Computed values

Within r2SCAN+U, CsTiP2O7 [P21/c] is found to have an average Bader charge of Cs of 0.91 e, an average Bader charge of Ti of 2.18 e, an average Bader charge of P of 3.88 e and an average Bader charge of O of -1.55 e. Within r2SCAN+rVV10, La2Y4Sb3N2 [I4/mmm] is found to have a product of resistivity and electron mean free path along the least favourable axis of 296 ×10⁻¹⁶ Ω m². Within r2SCAN, LiFeP [P4/nmm] is found to have a maximum sphere-projected spin moment of 2.37 μ_B. PuAl₃ [R3̄m] was studied in r2SCAN, where its first-neighbor distance r(Al–Al) equals 2.80 Å and its distance between the nearest plutonium and aluminum atoms equals 3.01 Å. Mg₆TiO₈ [Fm3̄m] was studied in r2SCAN, where its bandgap pressure coefficient α_P equals 4.8 meV/GPa, its theoretical volume deformation potential of the band gap a_V equals -0.71 eV, its theoretical change in the smallest direct energy gap per unit volumetric strain equals -0.41 eV and its inverse volume compressibility equals 148 GPa. Within r2SCAN, Sc₃CoGa₃ [C2/m] is found to have a zz component of the Co electric-field-gradient tensor in its principal axis system of -3.87 ×10²¹ V/m², a η of the EFG at Co of 0.51, a magnitude of e²qQ/h at the Co site of 39.3 MHz and a highest ν_NQR(Co) of 8.19 MHz. LaNi₂Ge₂ [I4/mmm] was studied in r2SCAN, where its optical dielectric constant (real part, 633 nm) equals 2.8 and its imaginary relative permittivity (2nk) at 633 nm equals 13. Pb₂ZnF₆ [P4₂/ncm] was studied in r2SCAN, where its average Bader charge of Pb equals 1.63 e, its average Bader charge of Zn equals 1.51 e and its average Bader charge of F equals -0.79 e. Sc4AuZnC2 [P-6m2] was studied in r2SCAN, where its unscreened plasma frequency equals 3.12 eV, its Fermi velocity v_F (rms) equals 4.22 ×10⁵ m/s, its ρ_0λ product equals 23.7 ×10⁻¹⁶ Ω m², its ħω_p,min equals 1.59 eV, its maximum plasma frequency equals 3.65 eV and its ρ_0λ along the best axis equals 18.0 ×10⁻¹⁶ Ω m². Within r2SCAN+U+rVV10, MoI₃ [P2₁/m] is found to have a heat of formation of -0.12 eV atom⁻¹. When MoI3 (phase not stated) is measured, the formation enthalpy is -113 kJ/mol, or -0.293 eV/atom. Within r2SCAN+U shifted to the HSE06 gap, MgNiFe₄O₈ [C2/m] is found to have a long-wavelength limit of the optical refractive index n_∞ of 2.18, an ε_∞ of 4.74, an index of refraction n for 589 nm light of 2.29, a Δn (long-wavelength limit) of 0.055, a birefringence at 589 nm of 0.069 and a direct absorption edge (α = 1 μm⁻¹) of 3.23 eV. Within r2SCAN+rVV10 shifted to the HSE06 gap, KGaThCl₆ [P3̄1c] is found to have an ordinary-ray index of refraction at a wavelength of 589 nm of 1.82 and an index of refraction along c at a wavelength of 589 nm of 1.78. YSc2Ag4Si4 [Immm] was studied in r2SCAN, where its heat of formation equals -0.47 eV atom⁻¹. Within r2SCAN, SrLa₂Ir [R3m] is found to have a magnetic moment of 0.00 μB per atom. Sr₃Ga₂Sn₃ [Cmcm] was studied in r2SCAN, where its density of electronic states at ε_F equals 0.27 per eV per atom. Within r2SCAN+U, Mn₃OF₅ [C2/m] is found to have a shear modulus G of 36.4 GPa, a tensile modulus of 98.3 GPa, a Poisson's ratio of 0.35, a density ρ of 4.18 g/cm³, an inverse volume compressibility of 109 GPa and a universal anisotropic index of 2.6. CaLaAl₂ [Amm2] was studied in r2SCAN, where its N_3d(E_F) of Ca in states/(eV·Ca atom) equals 0.51, its N_5d(E_F) of La in states/(eV·La atom) equals 1.09, its N_4f(E_F) of La in states/(eV·La atom) equals 0.078 and its N_3p(E_F) of Al in states/(eV·Al atom) equals 0.72. Within r2SCAN, TiV5Fe6 [Cmmm] is found to have a density of electronic states at ε_F of 0.69 per eV per atom. AgAsO4 [C2/c] was studied in r2SCAN, where its average Bader charge of Ag equals 1.32 e, its average Bader charge of As equals 2.80 e and its average Bader charge of O equals -1.03 e. Within HSE06, Li₃Tl₃CrBr₈ [C2/m] is found to have a theoretical minimum direct band gap of 2.25 eV and a theoretical fundamental gap including spin–orbit effects of 2.23 eV. Ba3NiZn2 [Pnma] was studied in r2SCAN, where its average volume per atom equals 35.3 A^3/atom. Sr₂La₆Cu₃TiO₁₆ [Cmmm] was studied in r2SCAN+U, where its La 5d orbital occupancy per atom equals 1.2, its VBM-referenced center of mass of the occupied La 5d partial DOS equals -2.84 eV, its La 4f orbital occupancy per atom equals 0.2, its VBM-referenced center of mass of the occupied La 4f partial DOS equals -1.97 eV, its Cu 3d orbital occupancy per atom equals 9.2 and its VBM-referenced center of mass of the occupied Cu 3d partial DOS equals -3.56 eV. PtCrGeO₆ [P4₂nm] was studied in r2SCAN, where its mean local plus induced spin moment per Cr atom equals 2 μ_B. SrYIn₆ [P4/mmm] was studied in r2SCAN, where its bulk modulus K equals 47 GPa.